Calculated properties

Task: estimate the PBEsol result for SrPb₅Te₆ in C2/m (under 1.5 GPa pressure) (remark: without LO-TO splitting).
Answer: top zone-centre optical mode 134 cm⁻¹

Task: estimate the HSE12s result for BaMg₂Cu₂ in I4/mmm.
Answer: electronic density of states near the Fermi level (within about 0.2 eV) 0.479 states/eV per atom

Q: What does DD-r2SCANH give for Rb₂CuAgZn₂Se₄ in C2/m (-0.8% uniaxial deformation along [100])?
A: The calculated bandgap is 3.33 eV.

Task: estimate the r2SCAN result for Na₂Bi₂O₂SSe in P4mm (-0.75% uniaxial deformation along [001]).
Answer: calculated bandgap 1.25 eV

Task: estimate the CAM-B3LYP result for ordered Zn₀.₅Hg₀.₅S in I4̄2d.
Answer: calculated bandgap 4.15 eV

Q: What does MACE-MPA-0 (machine-learned potential) give for La₂Hf₂O₇ in C2/m?
A: The formation energy from the elements is -3.65 eV/atom.

Task: estimate the HSE06 result for MgNiCu in Imma.
Answer: calculated bandgap 0.00 eV

Q: What does PBEsol give for Nb2WMo in F-43m (remark: without LO-TO splitting)?
A: The top zone-centre optical mode is 258 cm⁻¹.

Q: What does PET-OMat-S (machine-learned potential) give for AgMg₂BO₄ in I4̄2m?
A: The modulus of rigidity (Hill average) is 52.05 GPa, the isotropic Young's modulus in the Voigt–Reuss–Hill (VRH) scheme is 138.0 GPa, the stiffness matrix element C11 is 216.6 GPa, the stiffness matrix element C12 is 103.9 GPa, the stiffness matrix element C13 is 109.9 GPa and the stiffness matrix element C33 is 140.4 GPa.

Task: estimate the HSE06 result for LaPtSb in P3m1.
Answer: bulk elastic modulus 96 GPa

Q: What does r2SCAN give for ScRh₃ in Pm3̄m (at the lattice parameters of TaRh₃)?
A: The average distance from each atom to its closest neighbor is 2.732 Å and the mean distance d_avg of the 12 nearest atoms from the Sc site is 2.732 Å.

Q: What does HSE06 give for Li2HgTe2 in I4/mmm?
A: The calculated bandgap is 0.92 eV.